Calculated properties

Formula; Case; Method; Remark; Result
Y₂Si₂O₇ in non-crystalline form; one H2 molecule, at one cell's lowest site, centred 2.49 Å from the nearest atom of the undisturbed glass, closest contact H to O 2.18 Å, at rest; r2SCAN+rVV10; a learned potential made the glass; "highest harmonic eigenfrequency of the guest with the glass immobilised 4250 cm-1; 2nd highest harmonic frequency of the guest (host atoms fixed) 490 cm-1; ω_harm of the guest (3rd highest mode, fixed host) 430 cm-1; rigid-host harmonic frequency ω of guest mode 4 (in descending order of frequency) 420 cm-1; rigid-host harmonic frequency ω of guest mode 5 (in descending order of frequency) 340 cm-1; rigid-host harmonic frequency ω of guest mode 6 (in descending order of frequency) 160 cm-1"
GeS₂ in non-crystalline form; one Cl2 molecule, at one cell's lowest site, centred 3.49 Å from the nearest atom of the undisturbed glass, closest contact Cl to S 2.54 Å, at rest; r2SCAN+rVV10; "a learned potential made the glass; for the intact gas, which may also react with the glass"; "highest harmonic eigenfrequency of the guest with the glass immobilised 280 cm-1; 2nd highest harmonic frequency of the guest (host atoms fixed) 160 cm-1; ω_harm of the guest (3rd highest mode, fixed host) 140 cm-1; rigid-host harmonic frequency ω of guest mode 4 (in descending order of frequency) 100 cm-1; rigid-host harmonic frequency ω of guest mode 5 (in descending order of frequency) 70 cm-1; rigid-host harmonic frequency ω of guest mode 6 (in descending order of frequency) 50 cm-1"
GeSe₂ in non-crystalline form; one HCl molecule, at one cell's lowest site, centred 3.39 Å from the nearest atom of the undisturbed glass, closest contact H to Se 2.34 Å, at rest; r2SCAN+rVV10; a learned potential made the glass; "highest harmonic eigenfrequency of the guest with the glass immobilised 2380 cm-1; 2nd highest harmonic frequency of the guest (host atoms fixed) 490 cm-1; ω_harm of the guest (3rd highest mode, fixed host) 440 cm-1; rigid-host harmonic frequency ω of guest mode 4 (in descending order of frequency) 110 cm-1; rigid-host harmonic frequency ω of guest mode 5 (in descending order of frequency) 80 cm-1; rigid-host harmonic frequency ω of guest mode 6 (in descending order of frequency) 40 cm-1"
amorphous Zr2Al2O7; one Ar atom, at one cell's lowest site, centred 2.23 Å from the nearest atom of the undisturbed glass, closest contact Ar to O 2.58 Å, at rest; r2SCAN+rVV10; "a learned potential made the glass; bonds of the glass change"; "highest harmonic eigenfrequency of the guest with the glass immobilised 230 cm-1; 2nd highest harmonic frequency of the guest (host atoms fixed) 220 cm-1; ω_harm of the guest (3rd highest mode, fixed host) 120 cm-1"
La₂Si₂O₇ in non-crystalline form; one triplet O2 molecule, at one cell's lowest site, centred 2.67 Å from the nearest atom of the undisturbed glass, closest contact O to O 2.65 Å, at rest; r2SCAN+rVV10; "a learned potential made the glass; the search can miss sites where the gas takes an electron or reacts"; "highest harmonic eigenfrequency of the guest with the glass immobilised 1600 cm-1; 2nd highest harmonic frequency of the guest (host atoms fixed) 190 cm-1; ω_harm of the guest (3rd highest mode, fixed host) 180 cm-1; rigid-host harmonic frequency ω of guest mode 4 (in descending order of frequency) 140 cm-1; rigid-host harmonic frequency ω of guest mode 5 (in descending order of frequency) 130 cm-1; rigid-host harmonic frequency ω of guest mode 6 (in descending order of frequency) 110 cm-1"